Computed values

Q: What does rev-vdW-DF2 give for Al(CH3)3 on I/Mo(321) at an I precoverage of 5.4 atoms/nm² (1.11 nm² cell) (remark: the layer rearranges into a higher form than its reference, and a lower one may exist; an adsorbed state may be short-lived)?
A: The Bader charge on the adsorbate (net) is -0.12 e, the ΔΦ_ads is -0.18 eV and the highest harmonic vibrational frequency of the adsorbate is 3023 1/cm.

Q: What does G0W0@ωB97X-D3(BJ)//ωB97X-D3(BJ) give for gaseous n-Si4H10 (name: tetrasilane)?
A: The IE of occupied level 7, numbered from the top with degenerate levels merged is 16.1 eV, the IE of occupied level 8, numbered from the top with degenerate levels merged is 17.3 eV, the IE of occupied level 9, numbered from the top with degenerate levels merged is 18.2 eV and the IE of occupied level 10, numbered from the top with degenerate levels merged is 19.1 eV.

Q: What does r2SCAN + T-matrix and Boltzmann transport give for substitutional P on the Si site in β-Si3N4 (charge -3, P relaxed off the site, like an interstitial beside a vacancy, no free-carrier scattering, 1e20 defects/cm³) (remark: this method missed its lab check on dopants that give free carriers; the defect's scattering is probably a little low; this method makes the pure crystal's conductivity far too high)?
A: The ⟨τph-def⁻¹⟩ at 2 THz (IFC perturbation only) is 0.84 ns⁻¹, the ⟨τph-def⁻¹⟩ at 3 THz (IFC perturbation only) is 9.1 ns⁻¹, the ⟨τph-def⁻¹⟩ at 4 THz (IFC perturbation only) is 21 ns⁻¹, the ⟨τph-def⁻¹⟩ at 6 THz (IFC perturbation only) is 200 ns⁻¹, the ⟨τph-def⁻¹⟩ at 8 THz (IFC perturbation only) is 210 ns⁻¹ and the ⟨τph-def⁻¹⟩ at 12 THz (IFC perturbation only) is 210 ns⁻¹.

Task: estimate the rev-vdW-DF2 on r2SCAN+rVV10 geometries result for the reaction Si-C + CH3OH → Si-OCH3 + H-C of one molecule with one Si-C bond in a-SiBCN containing 8 at.% H (Si28B24N54C8H10 cell) (mean over 3 typical bonds) (remark: barely checked against measurements; the glass is a bond-switching model; this glass's gap and easiest reactions may be those of defects; probably about 0.2 eV too low, to judge by coupled cluster on molecules; many such bonds gave no path; at some sites the attacked bond doesn't fully break).
Answer: transition-state energy relative to the gas-phase molecule and pristine glass 3.69 eV

Q: What does binary-encounter-Bethe (BEB) theory on G0W0 levels//ωB97X-D3(BJ) give for gaseous Sn(SiH3)2 (name: bis(silyl)tin) (remark: not checked against measurements)?
A: The 10 eV total electron ionisation (EI) cross-section is 0.840 Å², the 12 eV total electron ionisation (EI) cross-section is 2.04 Å², the 15 eV total electron ionisation (EI) cross-section is 4.70 Å², the 20 eV total electron ionisation (EI) cross-section is 8.69 Å², the 30 eV total electron ionisation (EI) cross-section is 13.1 Å² and the 50 eV total electron ionisation (EI) cross-section is 15.1 Å².

Q: What does r2SCAN give for a defect pair of substitutional Mg on the Hf site and substitutional Zr on the Hf site in o-HfO2 (Pca21) (in its lowest form at each charge) (remark: not checked against measurements)?
A: The relaxation volume in charge state 0 is 3.2 Å³, the dE_f/dε for biaxial strain in the (001) plane, tension positive, q = 0 is 14 meV/% and the strain derivative of the defect formation energy under uniaxial tension along [100], charge state 0 is 54 meV/%.

Task: estimate the optB88-vdW on rev-vdW-DF2 geometries result for an ordered monolayer of the amine C8H19N (R-NH2 → RNH2*, R = octyl) on adsorbate-free NiAl(110) (3.46 molecules per nm², 2 per cell) (remark: not checked against measurements).
Answer: SAM formation energy per molecule vs the unfunctionalized surface and gas-phase precursor (negative if exothermic) -1.66 eV

Task: estimate the HISS result for In on Al's site near the interface of Al2O3 on As-terminated In0.5Ga0.5As(001) (0.2 Å into the amorphous Al2O3 from interface 1, the upper As-terminated (001) face of In0.5Ga0.5As against Al2O3, at a site bonded to 1 As + 4 O) (remark: one site in one model; the glass itself may hold the carrier; includes a wider rearrangement of the stack; not converged with the cell's size; the same calculation in HSE06 missed its lab check).
Answer: -1/-2 trap level above the In0.5Ga0.5As valence band edge 0.75 eV

Q: What does r2SCAN molecular dynamics give for one impact of a neutral 25 eV Ar atom on bare Si(100)-p(2×2) surface with asymmetric dimers (incident at 75° from the normal, on a line that passes 0.90 Å from Si at the top and 1.96 Å from Si 0.7 Å below the top, slab at 0 K, at the moment of the greatest force on the projectile) (remark: one trajectory, not a mean)?
A: The F_projectile is 9.9 eV/Å, the distance between the projectile and the nearest Si atom is 1.85 Å, the vertical distance of the projectile below the host's top atom (negative above it) is -1.55 Å and the projectile's kinetic energy is 19.28 eV.

Q: What does HSE06 ΔSCF on r2SCAN+rVV10 geometries give for a C atom (bonded to 3 H and Pt; C-Pt 2.07 Å) of intact adsorbed Pt(MeCp)Me3 on bare GaN(10-10) (coverage 1.01 per nm²) (remark: its lab check passed, but had no case like this; partly dissociated, with a bond stretched by over 18%; at best metastable, as a reacted form is lower)?
A: The C 1s core ionization energy (relative to the vacuum level of the surface with no adsorbate, calibrated using one experimental peak) is 289.38 eV.

Q: What does r2SCAN ΔSCF on r2SCAN+rVV10 geometries give for a C atom (bonded to 2 O, and to Ge of the surface) of intact adsorbed CO2 on bare Si0.5Ge0.5(100), with buckled dimers (p(2×2)) (coverage 0.82 per nm²) (remark: not checked against measurements; one random arrangement of the alloy; less sure, as electrons probably drifted into a level that the hole pulls down)?
A: The C 1s CLS relative to C coordinated to 2 O in an isolated CO2 molecule is -5.62 eV and the final-state contribution to the C 1s core-level shift relative to C bonded to 2 O in gas-phase CO2 is -4.40 eV.

Task: estimate the HSE06 result for a silicon vacancy near the interface of pseudomorphic silicon on Si0.75Ge0.25(001) (7.6 Å into the Si0.75Ge0.25 from interface 1, at a site bonded to 1 Ge + 3 Si) (remark: one site in one model; shallow levels aren't counted; a broken-symmetry spin state).
Answer: stable defect charge at EF − EV = 0, with EV that of Si0.75Ge0.25 1 e and stable charge state at the CBM of Si0.75Ge0.25 -2 e

Task: estimate the r2SCAN result for substitutional Ga on the Si site in Ni3Si (Pm-3m).
Answer: QTAIM atomic charge q(Ga) 0.47 e, Ga magnetic moment 0.02 Bohr magnetons, V_rel 2.6 Å³ and shortest Ga-Ni interatomic distance 2.48 Å

Task: estimate the ωB97X-D3(BJ) result for the gas-phase ligand exchange TaH3Cp2 + Al(CH3)3 → TaH3(CH3)Cp + Al(CH3)2Cp.
Answer: d(Ta–C) of the new bond in the first product 2.14 Å, Mayer bond order of the first product's new tantalum–carbon bond 1.11, Hirshfeld stockholder charge on the first product's tantalum atom 0.44 e, length of the newly formed Al–C bond in the second product 2.26 Å, Mayer bond order of the second product's new aluminum–carbon bond 1.88 and Hirshfeld charge on Al in the second product 0.50 e

Q: What does optB88-vdW//rev-vdW-DF2 give for H atom on the mixed Al/Co-terminated CoAl(110) surface bearing 5.5 AlCl/nm² (0.91 nm² cell) (remark: the same calculation in rev-vdW-DF2 missed its lab check on clean surfaces)?
A: The formation energy with H2(g) as the reference state is -0.61 eV and the adsorption energy penalty vs. the clean surface (positive = weaker binding) is 0.07 eV.

Q: What does r2SCAN+rVV10 give for a top Ti atom (originally bonded to 4 O and 2 F) carrying 1 NH3 on fluorinated anatase TiO2(101) carrying 10.3 F/nm² (1.16 nm² cell)?
A: The atomic charge of Ti from Bader analysis is 2.40 e, the combined Bader charge of the ligands is 0.19 e, the outward relaxation of the Ti atom is 0.27 Å, the shortest titanium–surface bond length is 1.89 Å and the number of surface atoms still bonded to the Ti atom is 5.